Calculated properties

According to r²SCAN+rVV10//rev-vdW-DF2, the reaction AlI₃* + CoCl₂* → AlClI₃* + CoCl* on the Al/Co-terminated CoAl(110) surface (remark: the same calculation in rev-vdW-DF2 missed its lab check; an adsorbate has partly split; the energy of spin polarization is rev-vdW-DF2's; close to its periodic image, so may depend on the cell's size; may be too high, as its change with spin is borrowed; only an estimate, as no saddle converged; the slab's lower magnetic state isn't used) has an Ea relative to separately adsorbed reactants of 0.78 eV.
At the RPBE//rev-vdW-DF2 level, the reaction NH* + O* → OH* + N* on Al/Ir-terminated IrAl(110) shows an Ea relative to separately adsorbed reactants of 1.57 eV.
At the optB88-vdW//rev-vdW-DF2 level, CH₃C(O)CHC(CH₂)O* + O* → CH₂C(O)CHC(CH₂)O* + OH* on Ru(0001) (remark: the same calculation in rev-vdW-DF2 missed its lab check; the barrier may be too low, as DFT didn't follow the whole path) shows an Ea relative to separately adsorbed reactants of 1.18 eV.
At the rev-vdW-DF2 level, the surface reaction Al(CH₃)₃Cl(ads) + MoO₂Cl(ads) → Al(CH₃)₂Cl(ads) + MoO₂(CH₃)Cl(ads) on Mo(321) (remark: this method missed its lab check; close to its periodic image, so may depend on the cell's size; the barrier may be far too high, as the path may not begin at the reactant's lowest pose; only an estimate, as no saddle converged) shows an Ea relative to separately adsorbed reactants of 0.21 eV.
According to r²SCAN+rVV10//rev-vdW-DF2, the surface reaction CoCl₂(ads) + SiCl₃(ads) → CoCl(ads) + SiCl₄(ads) on Si-terminated CoSi₂(111) (remark: the same calculation in rev-vdW-DF2 missed its lab check; further bonds break past the saddle) has an Ea relative to separately adsorbed reactants of 1.35 eV.
At the rev-vdW-DF2 level, the reaction Co(iPr-amd)* + O* → Co(CH3CH(CH2)NC(CH3)NCH(CH3)CH3)* + OH* on Co(0001) (iPr-amd: N,N'-diisopropylacetamidinate) (remark: this method missed its lab check) shows an Ea relative to separately adsorbed reactants of 1.52 eV.
At the rev-vdW-DF2 level, the step Ta(C₂H₅)Br₄* + H* → TaBr₄* + C₂H₆* on Al₃Ta(110) with Al termination (remark: this method missed its lab check; a lower minimum lies just before the saddle) shows an Ea relative to separately adsorbed reactants of 0.25 eV.
At the r²SCAN+rVV10//rev-vdW-DF2 level, the elementary step cyclo[CH₂CHCHCH₂CHCHCHCH]* + O* -> cyclo[CH₂CHCHCHCHCHCHCH]* + OH* on the Cu(111) surface (remark: the same calculation in rev-vdW-DF2 missed its lab check) shows an Ea relative to separately adsorbed reactants of 0.47 eV.
At the optB88-vdW//rev-vdW-DF2 level, the reaction Ti(CH3CH(CH3)O)2* + H* → Ti(CH3CH(CH3)O)* + CH3CH(CH3)OH* on Al-terminated γ-TiAl(110) (remark: the same calculation in rev-vdW-DF2 missed its lab check; the saddle is only one stage's, and another may be higher; DFT didn't follow the whole path) shows an Ea relative to separately adsorbed reactants of 2.42 eV.
According to optB88-vdW//rev-vdW-DF2, IrF₆* + Zn* → IrF₅* + ZnF* on Ir(111) (remark: the same calculation in rev-vdW-DF2 missed its lab check; the top lies below the separated reactants or products) has an Ea relative to separately adsorbed reactants of -0.03 eV.
According to optB88-vdW//rev-vdW-DF2, the elementary step cyclo[CCH(O)CH₂CH₂CCHCHCH]* + O* -> cyclo[C(O)CCHCHCHCCH₂CH₂]* + OH* on the Rh(211) surface (remark: the same calculation in rev-vdW-DF2 missed its lab check) has an Ea relative to separately adsorbed reactants of 1.22 eV.
According to r²SCAN+rVV10//rev-vdW-DF2, the step Si₂H₆* + Br* → SiH₃SiH₂* + HBr* on TaSi₂(10-12) with Si termination (remark: the same calculation in rev-vdW-DF2 missed its lab check; an adsorbate has partly split) has an Ea relative to separately adsorbed reactants of 1.65 eV.
At the RPBE//rev-vdW-DF2 level, the reaction H2* + Cl* → HCl* + H* on Si-terminated TiSi(210) (axes b < c < a) shows an Ea relative to separately adsorbed reactants of 1.39 eV.
According to r²SCAN+rVV10//rev-vdW-DF2, WCl₆(a) + Si(a) → WCl₅(a) + SiCl(a) on tetragonal WSi₂(112) (Si-terminated) (remark: the same calculation in rev-vdW-DF2 missed its lab check) has an Ea relative to separately adsorbed reactants of 0.78 eV.
According to optB88-vdW//rev-vdW-DF2, the reaction CuCl* + Al* → AlCl* + Cu* on Al-terminated θ-CuAl2(001) (remark: the same calculation in rev-vdW-DF2 missed its lab check; the saddle is only one stage's, and another may be higher; DFT didn't follow the whole path) has an Ea relative to separately adsorbed reactants of 0.57 eV.
According to r²SCAN+rVV10//rev-vdW-DF2, the reaction AlH(CH3)2* + RuCl2(CO)3* → AlH(CH3)2Cl* + RuCl(CO)3* on Al-terminated RuAl(100) (remark: the same calculation in rev-vdW-DF2 missed its lab check; close to its periodic image, so may depend on the cell's size; only an estimate, as no saddle converged) has an Ea relative to separately adsorbed reactants of 0.26 eV.
At the rev-vdW-DF2 level, the reaction of adsorbed ScCp2Cl with adsorbed Al(CH₃)₂ to give adsorbed ScCp2 and adsorbed Al(CH₃)₂Cl on the Al/Sc-terminated (111) surface of Al₃Sc (remark: this method missed its lab check; the saddle is only one stage's, and another may be higher; DFT didn't follow the whole path) shows an Ea relative to separately adsorbed reactants of 0.49 eV.
At the optB88-vdW//rev-vdW-DF2 level, the surface reaction MoCl₅(ads) + SiCl₃(ads) → MoCl₄(ads) + SiCl₄(ads) on Si-terminated Mo₃Si(110) (remark: the same calculation in rev-vdW-DF2 missed its lab check; the top lies below the separated reactants or products) shows an Ea relative to separately adsorbed reactants of 0.61 eV.
According to r²SCAN+rVV10//rev-vdW-DF2, CH₃N(C)CH₂C(CH₂)O* + O* → CH₃N(C)CH₂C(CH)O* + OH* on Ni(111) (remark: the same calculation in rev-vdW-DF2 missed its lab check) has an Ea relative to separately adsorbed reactants of 1.14 eV.
At the optB88-vdW//rev-vdW-DF2 level, CH₃C* + O* → CH₂C* + OH* on Pt(111) (remark: the same calculation in rev-vdW-DF2 missed its lab check) shows an Ea relative to separately adsorbed reactants of 1.56 eV.
According to r²SCAN+rVV10//rev-vdW-DF2, the reaction RuH* + H* → Ru* + H2* on Ru/Si-terminated CsCl-type RuSi(110) (remark: the same calculation in rev-vdW-DF2 missed its lab check; a lower path, on which other bonds change too, may exist) has an Ea relative to separately adsorbed reactants of 1.21 eV.
According to r²SCAN+rVV10//rev-vdW-DF2, the IrCl(CO)₃(a) + SiH₃(a) → Ir(CO)₃(a) + SiH₃Cl(a) step at the silicon-terminated (011) plane of IrSi (indexed with b < a < c) (remark: the same calculation in rev-vdW-DF2 missed its lab check; only an estimate, as no saddle converged; further bonds break past the saddle) has an Ea relative to separately adsorbed reactants of 1.04 eV.
At the r²SCAN+rVV10//rev-vdW-DF2 level, the surface reaction TiBr₄(ads) + AlCl₃(ads) → AlBrCl₃(ads) + TiBr₃(ads) on Al-terminated Al₃Ti(110) (remark: the same calculation in rev-vdW-DF2 missed its lab check; may include the slab's own magnetism; the program warned about an electronic state; close to its periodic image, so may depend on the cell's size) shows an Ea relative to separately adsorbed reactants of 1.08 eV.
According to r²SCAN+rVV10//rev-vdW-DF2, the Rh(CH₃)(CO)₂* + H* → Rh(CO)₂* + CH₄* step on the (110) surface of RhAl with mixed Al/Rh termination (remark: the same calculation in rev-vdW-DF2 missed its lab check) has an Ea relative to separately adsorbed reactants of 0.87 eV.